First-principles data

When a C-for-O substitution neighboring a Cl-for-O substitution in monoclinic zirconium dioxide [P2_1/c] (ground-state configuration in each charge state) is calculated with hybrid DFT (HSE06) (remark: the supercell may bias an open shell's anisotropy; unreliable, as a carrier is only weakly bound; a charge isn't stable at this strain; not checked against measurements), the thermodynamic transition level ε(-1/-2) relative to the valence band maximum under -2% biaxial strain in the (001) plane is 5.802 eV. When C on Al's site next to Ca on Al's site in α-Al2O3 [R-3c] (in its lowest form at each charge) is calculated with hybrid DFT (HSE06) (remark: the supercell may bias an open shell's anisotropy; a charge isn't stable at this strain; not checked against measurements), the thermodynamic transition level ε(0/-1) relative to the valence band maximum under -2% biaxial strain in the (001) plane is 5.512 eV. When Hg on Ge's site in rutile GeO2 [P42/mnm] (in its lowest form at each charge) is calculated with hybrid DFT (HSE06) (remark: the supercell may bias an open shell's anisotropy; it may have changed its form; not checked against measurements), the thermodynamic transition level ε(0/-1) relative to the valence band maximum under -2% biaxial strain in the (001) plane is 1.810 eV.